Simulation summary

According to PBEsol, CsRh$_4$Ge$_3$ (space group P4/mmm, no. 123) has a net moment of 0.00 μB per atom.
According to r²SCAN+rVV10, NaV$_2$Mo$_2$O$_8$(AsO$_4$) (space group P$\bar{1}$, no. 2) has a net moment of 0.00 μB per atom.
According to r²SCAN, orthorhombic platinum monosilicide (011) has a surface energy of 1.23 J/m².
At the r²SCAN level, Cs2Ca4SiAs2 (space group P-3m1) shows a net moment of 0.00 μB per atom.
According to r²SCAN, Y$_7$Cu$_{16}$Sc$_8$GaTe$_{32}$ (space group Cm, no. 8) has a bulk modulus of 45 GPa.
At the r²SCAN level, La4ON3 (space group Pm-3m) shows an energy of formation of -1.96 eV per atom.
According to r²SCAN, Ti$_5$HgB$_8$ (space group P$\bar{6}$m2, no. 187) has a bulk modulus of 211 GPa.
At the r²SCAN level, Be$_7$Al$_2$C$_2$N$_4$ (space group R$\bar{3}$c, no. 167) shows an energy of formation of -0.86 eV per atom.
According to an optimally tuned hybrid with spin-orbit coupling, CH$_3$NH$_3$TlGe$_2$Cl$_6$ (space group P1, no. 1) has a computed band gap of 4.42 eV.
At the r²SCAN+U+rVV10 level, Cu$_5$O$_4$Cl (101) (space group P2$_1$/m, no. 11) shows a surface energy of 0.93 J/m².
At the r²SCAN level, Sr$_4$Ni$_3$O$_{10}$ (space group I4/mmm, no. 139) shows an energy of formation of -1.94 eV per atom.
At the r²SCAN level, Li8GeO6 (space group P63cm) shows a bulk modulus of 81 GPa.
According to HSE06, Hf$_2$TiO$_6$ (space group P2$_1$2$_1$2$_1$, no. 19) has a computed least direct gap of 5.22 eV, a density of 8.30 g/cm³ and an energy above competing phases of 76 meV/atom.
At the r²SCAN level, Na$_2$Mo$_4$O$_{13}$ (100) (space group P$\bar{1}$, no. 2) shows an ionization potential of 6.69 eV.
According to G0W0 with spin-orbit coupling, CaMg$_2$SbI$_3$ (space group P$\bar{3}$m1, no. 164) has a computed band gap of 2.18 eV.
At the r²SCAN level, SrLa$_2$Se$_4$ (211) (space group I$\bar{4}$2d, no. 122) shows a surface energy of 0.66 J/m².
According to r²SCAN, MnTiN2 (space group P4/nmm) has a largest atomic moment of 3.45 μB, a magnetisation of 0.00 T, a size of the spin polarisation at Fermi level of 0.00 % and a lead of parallel spins over the best other order of -96 meV per magnetic atom.
At the r²SCAN+rVV10 level, Li$_2$CdSnS$_4$ (space group P2$_1$, no. 4) shows an energy of formation of -0.97 eV per atom.
At the r²SCAN+rVV10 level, the (110) surface of RbGeCl3 (space group Pna21) shows a surface energy of 0.15 J/m².
According to r²SCAN, tetragonal spinel copper manganite has a largest atomic moment of 2.98 μB, a magnetisation of 0.00 T, a size of the spin polarisation at Fermi level of 0.00 % and a lead of parallel spins over the best other order of -8 meV per magnetic atom.
At the r²SCAN level, Y$_3$Ag$_2$Al$_7$ (space group R$\bar{3}$m, no. 166) shows a shear modulus of 63 GPa and a Young's modulus of 153 GPa.
At the r²SCAN level, LuHf$_2$Pt$_3$SnGeBi (301) (space group C222$_1$, no. 20) shows a surface energy of 1.65 J/m².
At the r²SCAN+rVV10 level, Cs$_2$Rb$_3$Na$_2$Ag$_8$V$_5$O$_{20}$ (001) (space group I$\bar{4}$2m, no. 121) (remark: from the mean of two faces 1.8 eV apart; about 1.0 eV more on a face of like energy) shows a semilocal electron affinity of 2.49 eV and a semilocal ionisation energy of 4.37 eV.
At the r²SCAN+rVV10 level, CsSi$_3$P$_2$ (space group Amm2, no. 38) shows a net moment of 0.00 μB per atom.
According to r²SCAN, Ni$_2$Rh$_2$Ga$_3$Sn$_2$ (space group P4/nmm, no. 129) has an energy of formation of -0.34 eV per atom.
At the r²SCAN level, Sc$_4$ZrN$_4$ (201) (space group C2/m, no. 12) shows a surface energy of 1.77 J/m².
According to r²SCAN, KNa$_{11}$BiNb$_3$O$_{16}$ (space group Cm, no. 8) has a volume of 12.8 Å³ per atom.
At the PBEsol level, Na$_2$SrGeSb$_2$(PO$_4$)$_6$ (space group C2/c, no. 15) shows a bulk modulus of 46 GPa.
According to PBEsol, Ca$_3$GaO (space group Pm$\bar{3}$m, no. 221) has a bulk modulus of 56 GPa.
At the r²SCAN+rVV10 level, PdPtAl2 (space group P4/mmm) shows a net moment of 0.00 μB per atom.
According to r²SCAN+rVV10, with faces that a learned potential relaxed and DFT didn't, Cs$_3$Ga$_{13}$As$_{10}$ (space group R$\bar{3}$, no. 148) has a formation energy of a 5 nm particle, from slabs that a learned potential relaxed and DFT didn't of -0.284 eV per atom.
At the HSE06 level, diboron trioxide (space group P$\bar{6}$, no. 174) shows a computed least direct gap of 7.71 eV.